Calculated properties

hydroxylated α-Al2O3(1-102), with 4.1 terminal OH and 4.1 bridging OH per nm², after adsorbing 6.6 HF per nm², lateral cell area of 1.22 nm² by r²SCAN+rVV10 (remark: a rebuilt layer, which a real surface needn't reach; from a provisional projection; the starting surface has a lower form) -> mean ICOHP of the intact back bonds to Al before the modification (surface O bonded to 1 H of the added atoms) -5.54 eV, mean ICOHP of the intact back bonds to Al after the modification (surface O bonded to 1 H of the added atoms) -3.97 eV